We ran r2SCAN+rVV10//rev-vdW-DF2 on MoI4 adsorbed on the Si-terminated Mo5Si3(110) surface (remark: the same calculation in rev-vdW-DF2 missed its lab check on binding energies; some starts fell apart, so it may be short-lived) and found that its harmonic ΔG_ads at 200 °C, 10 Pa is -2.00 eV, its harmonic ΔG_ads at 300 °C, 10 Pa is -1.70 eV and its harmonic ΔG_ads at 400 °C, 10 Pa is -1.40 eV. We ran rev-vdW-DF2 on CH3CHCHC(CH3)O on Al/Ir-terminated IrAl(110) (remark: this method missed its lab check on binding energies) and found that its harmonic ΔG_ads at 200 °C, 10 Pa is -0.39 eV, its harmonic ΔG_ads at 300 °C, 10 Pa is -0.08 eV and its harmonic ΔG_ads at 400 °C, 10 Pa is 0.23 eV. We ran RPBE//rev-vdW-DF2 on cyclo[CH2CH2CH2CH2CHCH] adsorbed on Ir(211) (remark: the same calculation in rev-vdW-DF2 missed its lab check on binding energies) and found that its harmonic ΔG_ads at 200 °C, 10 Pa is 0.43 eV, its harmonic ΔG_ads at 300 °C, 10 Pa is 0.69 eV and its harmonic ΔG_ads at 400 °C, 10 Pa is 0.96 eV. When surface-bound Al(N(CH3)2)Cl2 on Al3Ti (110), Al-terminated is calculated with r2SCAN+rVV10//rev-vdW-DF2 (remark: the same calculation in rev-vdW-DF2 missed its lab check on binding energies), the harmonic ΔG_ads at 200 °C, 10 Pa is -1.19 eV, the harmonic ΔG_ads at 300 °C, 10 Pa is -0.90 eV and the harmonic ΔG_ads at 400 °C, 10 Pa is -0.62 eV. When CH2CCH2 adsorbed on RhSi(011) (MnP type, b < a < c setting) with Si termination is calculated with r2SCAN+rVV10//rev-vdW-DF2 (remark: the same calculation in rev-vdW-DF2 missed its lab check on binding energies), the harmonic ΔG_ads at 200 °C, 10 Pa is -0.66 eV, the harmonic ΔG_ads at 300 °C, 10 Pa is -0.38 eV and the harmonic ΔG_ads at 400 °C, 10 Pa is -0.11 eV. We ran r2SCAN+rVV10//rev-vdW-DF2 on Si2Cl6 on the Ni/Si-terminated NiSi(010) surface (b < a < c setting) (remark: the same calculation in rev-vdW-DF2 missed its lab check on binding energies) and found that its harmonic ΔG_ads at 200 °C, 10 Pa is 0.67 eV, its harmonic ΔG_ads at 300 °C, 10 Pa is 0.93 eV and its harmonic ΔG_ads at 400 °C, 10 Pa is 1.19 eV. We ran r2SCAN+rVV10//rev-vdW-DF2 on the C6H6/Ru(0001) adsorption system (remark: the same calculation in rev-vdW-DF2 missed its lab check on binding energies) and found that its harmonic ΔG_ads at 200 °C, 10 Pa is -1.66 eV, its harmonic ΔG_ads at 300 °C, 10 Pa is -1.41 eV and its harmonic ΔG_ads at 400 °C, 10 Pa is -1.16 eV. We ran optB88-vdW//rev-vdW-DF2 on AlH(CH3)Br adsorbed on Al-terminated Al3Ta(110) (remark: the same calculation in rev-vdW-DF2 missed its lab check on binding energies) and found that its harmonic ΔG_ads at 200 °C, 10 Pa is -0.66 eV, its harmonic ΔG_ads at 300 °C, 10 Pa is -0.39 eV and its harmonic ΔG_ads at 400 °C, 10 Pa is -0.12 eV. We ran rev-vdW-DF2 on the cyclo-C(CH2CH3)CH2CH2CHCHCH adsorption structure on Mo(111) (remark: this method missed its lab check on binding energies) and found that its harmonic ΔG_ads at 200 °C, 10 Pa is -1.21 eV, its harmonic ΔG_ads at 300 °C, 10 Pa is -0.91 eV and its harmonic ΔG_ads at 400 °C, 10 Pa is -0.61 eV. We ran rev-vdW-DF2 on CH3N(CH3)CH2C(CH3)O adsorbed at the Ni-terminated (100) face of δ-Ni2Si, with axes b < a < c (remark: this method missed its lab check on binding energies) and found that its harmonic ΔG_ads at 200 °C, 10 Pa is -0.43 eV, its harmonic ΔG_ads at 300 °C, 10 Pa is -0.11 eV and its harmonic ΔG_ads at 400 °C, 10 Pa is 0.20 eV. We ran r2SCAN+rVV10//rev-vdW-DF2 on HN(CH3)2 adsorbed on Si-terminated Mo3Si(110) (remark: the same calculation in rev-vdW-DF2 missed its lab check on binding energies) and found that its harmonic ΔG_ads at 200 °C, 10 Pa is 0.04 eV, its harmonic ΔG_ads at 300 °C, 10 Pa is 0.30 eV and its harmonic ΔG_ads at 400 °C, 10 Pa is 0.56 eV. When MoO2 adsorbed on Si-terminated hexagonal MoSi2(10-11) is calculated with r2SCAN+rVV10//rev-vdW-DF2 (remark: the same calculation in rev-vdW-DF2 missed its lab check on binding energies), the harmonic ΔG_ads at 200 °C, 10 Pa is -4.72 eV, the harmonic ΔG_ads at 300 °C, 10 Pa is -4.42 eV and the harmonic ΔG_ads at 400 °C, 10 Pa is -4.13 eV. We ran optB88-vdW//rev-vdW-DF2 on SiH3CH3 adsorbed on Si-terminated PtSi(011) (axes b < a < c) (remark: the same calculation in rev-vdW-DF2 missed its lab check on binding energies) and found that its harmonic ΔG_ads at 200 °C, 10 Pa is 0.66 eV, its harmonic ΔG_ads at 300 °C, 10 Pa is 0.87 eV and its harmonic ΔG_ads at 400 °C, 10 Pa is 1.07 eV. When Al(CH3CH(CH2)CH3)2Cp adsorbed on Al-terminated RuAl(100) is calculated with r2SCAN+rVV10//rev-vdW-DF2 (remark: the same calculation in rev-vdW-DF2 missed its lab check on binding energies), the harmonic ΔG_ads at 200 °C, 10 Pa is -0.23 eV, the harmonic ΔG_ads at 300 °C, 10 Pa is 0.11 eV and the harmonic ΔG_ads at 400 °C, 10 Pa is 0.44 eV. We ran optB88-vdW//rev-vdW-DF2 on Cu(hfac)(cod) adsorbed on Al-terminated θ-CuAl2(001) (cod: 1,5-cyclooctadiene, hfac: hexafluoroacetylacetonate) (remark: the same calculation in rev-vdW-DF2 missed its lab check on binding energies; a bond is so stretched that an adsorbate may be little more than its pieces; some starts fell apart, so it may be short-lived) and found that its harmonic ΔG_ads at 200 °C, 10 Pa is -1.94 eV, its harmonic ΔG_ads at 300 °C, 10 Pa is -1.62 eV and its harmonic ΔG_ads at 400 °C, 10 Pa is -1.31 eV. We ran r2SCAN+rVV10//rev-vdW-DF2 on Al(EtCp)Cl2 adsorbed on Al/Co-terminated CoAl(110) (remark: the same calculation in rev-vdW-DF2 missed its lab check on binding energies; the slab's lower magnetic state isn't used) and found that its harmonic ΔG_ads at 200 °C, 10 Pa is -2.21 eV, its harmonic ΔG_ads at 300 °C, 10 Pa is -1.90 eV and its harmonic ΔG_ads at 400 °C, 10 Pa is -1.59 eV. When the MoF6 adsorbate on the mixed molybdenum/nitrogen termination of beta-Mo2N(001) is calculated with r2SCAN+rVV10//rev-vdW-DF2 (remark: the same calculation in rev-vdW-DF2 missed its lab check on binding energies; may include the slab's own magnetism), the harmonic ΔG_ads at 200 °C, 10 Pa is -3.77 eV, the harmonic ΔG_ads at 300 °C, 10 Pa is -3.52 eV and the harmonic ΔG_ads at 400 °C, 10 Pa is -3.27 eV. We ran r2SCAN+rVV10//rev-vdW-DF2 on TaBr3 adsorbed on the N-terminated (10-11) surface of ε-TaN (remark: the same calculation in rev-vdW-DF2 missed its lab check on binding energies) and found that its harmonic ΔG_ads at 200 °C, 10 Pa is -4.62 eV, its harmonic ΔG_ads at 300 °C, 10 Pa is -4.31 eV and its harmonic ΔG_ads at 400 °C, 10 Pa is -4.00 eV. When AlBrI2 adsorbed on an aluminum-terminated γ-TiAl(110) slab is calculated with RPBE//rev-vdW-DF2 (remark: the same calculation in rev-vdW-DF2 missed its lab check on binding energies; some starts fell apart, so it may be short-lived), the harmonic ΔG_ads at 200 °C, 10 Pa is 0.07 eV, the harmonic ΔG_ads at 300 °C, 10 Pa is 0.34 eV and the harmonic ΔG_ads at 400 °C, 10 Pa is 0.61 eV. We ran optB88-vdW//rev-vdW-DF2 on CH3 adsorbed on N/Ti-terminated TiN(100) (remark: the same calculation in rev-vdW-DF2 missed its lab check on binding energies) and found that its harmonic ΔG_ads at 200 °C, 10 Pa is -0.74 eV, its harmonic ΔG_ads at 300 °C, 10 Pa is -0.52 eV and its harmonic ΔG_ads at 400 °C, 10 Pa is -0.30 eV. We ran r2SCAN+rVV10//rev-vdW-DF2 on the HF/W(110) adsorption system (remark: the same calculation in rev-vdW-DF2 missed its lab check on binding energies) and found that its harmonic ΔG_ads at 200 °C, 10 Pa is 0.53 eV, its harmonic ΔG_ads at 300 °C, 10 Pa is 0.73 eV and its harmonic ΔG_ads at 400 °C, 10 Pa is 0.92 eV. We ran RPBE//rev-vdW-DF2 on SiF2 adsorbed on Si/Ti-terminated Ti5Si3(0001) (remark: the same calculation in rev-vdW-DF2 missed its lab check on binding energies; the program warned about an electronic state) and found that its harmonic ΔG_ads at 200 °C, 10 Pa is -0.60 eV, its harmonic ΔG_ads at 300 °C, 10 Pa is -0.33 eV and its harmonic ΔG_ads at 400 °C, 10 Pa is -0.07 eV. We ran optB88-vdW//rev-vdW-DF2 on cyclo[C(CH2CH3)(SiH3)CHCHCHCH]* on Si-terminated CoSi2(111) (remark: the same calculation in rev-vdW-DF2 missed its lab check on binding energies) and found that its harmonic ΔG_ads at 200 °C, 10 Pa is 0.59 eV, its harmonic ΔG_ads at 300 °C, 10 Pa is 0.85 eV and its harmonic ΔG_ads at 400 °C, 10 Pa is 1.10 eV. When Si2H6 adsorbed on Ru/Si-terminated CsCl-type RuSi(110) is calculated with RPBE//rev-vdW-DF2 (remark: the same calculation in rev-vdW-DF2 missed its lab check on binding energies; an adsorbate has partly split), the harmonic ΔG_ads at 200 °C, 10 Pa is -0.44 eV, the harmonic ΔG_ads at 300 °C, 10 Pa is -0.17 eV and the harmonic ΔG_ads at 400 °C, 10 Pa is 0.10 eV.